formula	space group	functional	result
palladium (Pd)	-	PBEsol	density of states within about 0.2 eV of the Fermi energy 2.053 states/eV per atom; average v<sub>F</sub> 3.063 10⁵ m/s
MgPbAs<sub>2</sub>	P3m1	r2SCAN	density of states within about 0.2 eV of the Fermi energy 0.099 states/eV per atom
ordered Pt<sub>2</sub>Ge<sub>1.5</sub>Si<sub>1.5</sub>	P-6m2	LDA	density of states within about 0.2 eV of the Fermi energy 0.359 states/eV per atom
Pd<sub>3</sub>Ir	C2/c	LAK	density of states within about 0.2 eV of the Fermi energy 1.343 states/eV per atom